formula; symmetry; system; functional; remark; result
otherwise clean Si(001)-2×1 with its in-plane lattice constant strained by +3.0%; -; "reaction SiH3* → SiH2* + H* (decomposition of an adsorbed fragment; the group's H moves to a surface Si atom that is two bonds from its site) at the two atoms of one dimer (Si-SiH3 and Si-H), 2.51 nm² simulation cell"; rev-vdW-DF2//r²SCAN+rVV10; "not checked against measurements; a bare dimer is flat rather than buckled in some state; on this stretched face a flat dimer may be lower"; reaction energy into the product at the optimal site identified -0.68 eV
atomic Al adsorbed on Al/Ir-terminated IrAl(110) precovered with 7.8 Cl per nm²; -; 1.02 nm² cell; r²SCAN+rVV10//rev-vdW-DF2; "the same calculation in rev-vdW-DF2 missed its lab check on clean surfaces; the surface itself rearranges; the layer rearranges into a higher form than its reference, and a lower one may exist; an adsorbed state may be short-lived"; "formation energy, Al(s) reference 1.16 eV; ΔE_ads relative to the clean surface (positive = weaker adsorption) 2.07 eV"
beta-Si3N4; P6_3/m, #176; Hg incorporated on the Si sublattice (Hg_Si), charge -1, spin 1/2, about Cs symmetry, nucleus: N with 2 Si at 1.66 Å and 1 Hg at 2.07 Å, 3.19 Å from the atom with the most spin; HSE06; -; "isotropic hyperfine parameter A_iso of ¹⁴N 13.9 MHz; axial part b of the ¹⁴N hyperfine interaction (A∥ = a_iso + 2b) 5.20 MHz; quadrupolar coupling constant CQ for nitrogen-14 -2.20 MHz; η 0.39; ∫(ρ↑ − ρ↓) dV over the atom's Voronoi cell 0.098 electrons; spin-up minus spin-down s occupation in the atom's PAW sphere 0.006 electrons"
substitutional N on the O site near the interface of SiO2 on the polar faces of GaN; -; GaN(0001)/a-SiO2, Ga face, interface 1, 1.3 Å into a-SiO2, site coordinated by 1 Ga + 1 Si; HSE06; "one site in one model; a metastable level; includes a wider rearrangement of the stack; not converged with the cell's size; this method missed its lab check; includes rebonding"; "vertical CTL from q = +2 to q = +3 with respect to the GaN VBM -0.38 eV; energy gained by relaxing the defect in charge state +3 from the geometry of charge state +2 1.94 eV; mass-weighted displacement ΔQ between charge states +3 and +2 9.2 amu^½ Å"
H interstitial in an amorphous In-Ge mixed oxide (In:Ge = 5:1 by moles of metal); -; averaged across samples, EF at the CBM, relative to half the H2 energy; HSE06; "a learned potential made the glass; the activation energy is too high, to judge by measurements on In-Ga-Zn oxides"; formation plus migration energy for long-range diffusion, from the lowest-energy site, charge state +1 -0.22 eV
zinc-blende GaAs; F-43m, #216; S incorporated on the As sublattice adjacent to a vacancy on the As sublattice (S_As–V_As), total magnetization (μB): 1 for q = +1, 0 for q = 0; HISS; "one charge is never the lowest (negative U); from an extrapolated curve; such values missed their lab check"; E_rel (q = +1, from the q = 0 geometry) 0.65 eV
SiO2(101) (α-cristobalite, 4.9 single silanols/nm²); -; "band of the Hf-N stretch of N bonded to two C and Hf (mixed with the rock of CH3 bonded to N; symmetric N-C stretch of CH3 bonded to N; 2 modes per cell) at the reacting site after the step B-O-H* + Hf(NMe2)4 → B-O-Hf(NMe2)3* + HNMe2 (earlier: BCl3 binds at O-H and loses Cl as HCl, then H2O replaces the grafted group's Cl with OH, releasing HCl (twice)), slab model with a cell area of 1.6 nm²"; r²SCAN+rVV10; "such values missed their lab check in r2SCAN+rVV10; the product may have lower forms"; "position of the band's lowest-lying mode in the harmonic approximation 537 cm⁻¹; harmonic frequency ω of the band's highest-frequency mode 544 cm⁻¹"
single CH4 on free-standing 1L h-BN (one molecule) with a 13-atom vacancy of the three hexagons about one B, each of the 9 rim atoms bonded to one H; -; -; rev-vdW-DF2 on r²SCAN+rVV10 geometries; "r2SCAN+rVV10 missed its lab check on the few such cases measured; partly strain, at r2SCAN+rVV10's lattice constant; only a gas that has settled in a well meets a barrier"; permeation TS energy (gas-phase reference) -0.12 eV
gaseous NbF4(NHtBu); -; name: (tert-butylamido)tetrafluoroniobium; binary-encounter-Bethe (BEB) theory on Hartree-Fock orbitals with an ωB97M-V threshold; not checked against measurements; "total electron ionization cross section at 100 eV 18.3 Å²; total electron ionization cross section at 200 eV 15.8 Å²; total electron ionization cross section at 500 eV 9.95 Å²; total electron ionization cross section at 1000 eV 6.21 Å²"
diamond-cubic Ge; -; substitutional In atom adjacent to a substitutional In atom (In_Ge–In_Ge), total magnetization (μB): 0 for q = 0, 1 for q = -1; HISS; "the pair isn't bound at some charges; such values missed their lab check"; "E_rel (q = 0, from the q = -1 geometry) 0.16 eV; Huang–Rhys S of the final charge state 0 after a vertical transition at the geometry of charge state -1 11; effective vibrational energy ħΩ of the charge 0 state along the 0/-1 configuration coordinate 14 meV; E_rel (q = -1, from the q = 0 geometry) 0.21 eV; Huang–Rhys S of the final charge state -1 after a vertical transition at the geometry of charge state 0 12; effective vibrational energy ħΩ of the charge -1 state along the 0/-1 configuration coordinate 18 meV"
cleavage of the Ge–Sn bond by aqueous F⁻ in the GeH2(OH)-SnH3 cluster model of GeSn; -; 3 more waters included explicitly, 1 mol dm⁻³ etchant, proceeds directly with no adduct; LC-ωPBE-D3(BJ)/SMD//B3LYP-D4; this method missed its lab check; "Gibbs energy of the first transition state relative to the separated reactants (Ge-F forms, Ge-O forms and Ge-Sn breaks, 25 °C) 126.9 kJ/mol; Gibbs free energy change from the isolated reactants to the second transition state (hydrogen transfer) at 25 °C 134.7 kJ/mol"
H–I bond scission in adsorbed HI to give adatoms on fluorine-precovered Mo(110) (10.7 F atoms/nm²); -; periodic surface cell of 1.12 square nanometres; rev-vdW-DF2; "this method missed its lab check on clean surfaces' barriers; the layer rearranges into a higher form than its reference, and a lower one may exist; the layer has a lower arrangement that the search missed; the saddle is mainly another motion than the bond's breaking; the top lies below the separated reactants or products"; ETS − E(separately adsorbed products) 2.17 eV
Ag; Fm-3m, #225; N–vacancy complex, vacancies in thermal equilibrium, NH3 and H2 partial pressures of 1 bar each, neglecting compound formation; r²SCAN+rVV10 on rescaled r²SCAN geometries; "not checked against measurements; a site further from the vacancy may bind it more"; "log10 of the nitrogen solubility (atoms per host atom) at 100 °C -58.8; log10 of the nitrogen solubility (atoms per host atom) at 400 °C -31.4; log10 of the nitrogen solubility (atoms per host atom) at 800 °C -18.5"
SiC; F-43m, #216; under uniaxial tension along [210], all other stress components relaxed; r²SCAN; -; "energy relative to the unstrained structure at 30% tensile strain 789.3 meV/atom; energy relative to the unstrained structure at 32.5% tensile strain 877.3 meV/atom; energy relative to the unstrained structure at 35% tensile strain 962.9 meV/atom"
one sulfur atom introduced into the amorphous TaN structure; -; mean across simulation boxes, uncorrected for zero-point motion; PBEsol on rescaled r²SCAN geometries; "not checked against measurements; the glass itself settled at a site, which makes this unsure; a most stable site has a host atom moved to another place, and a lower one may have been missed; a cell of the glass isn't fully settled; a learned potential made the glass"; solution energy per atom at the most stable site relative to triplet S2 gas -2.24 eV
hybrid organosilica glass (SiCOH) with CH2 substituted for one in four bridging oxygens (simulation cell Si32C16O48H32); -; reaction Si-C + HBr → Si-Br + H-C of one molecule with one Si-C bond, one site picked for a low-lying TS, d(Si–C) = 1.87 Å, attacked Si bound to 2 O + 2 C, leaving C to 2 H + 2 Si, ∠Si–C–X = 109°, 110°, 111°; transition-state theory on r²SCAN+rVV10; "not checked against measurements; the glass is a bond-switching model; the highest of 2 saddles; rough, as the saddle's unstable mode wasn't resolved; no tunnelling or back reaction"; "log10 of the frequency factor in s⁻¹ at 25 °C, zero-point term included 12.0; intrinsic rate constant at 400 °C with the molecule in place at the bond (log10 of the value in s⁻¹) 2.1; log10(r/s⁻¹) for the per-bond rate r at 400 °C and an equilibrium gas pressure of 1 bar -1.6; log10 of the frequency factor in s⁻¹ at 400 °C, zero-point term included 12.5; intrinsic rate constant at 900 °C with the molecule in place at the bond (log10 of the value in s⁻¹) 6.7; log10(r/s⁻¹) for the per-bond rate r at 900 °C and an equilibrium gas pressure of 1 bar 1.7"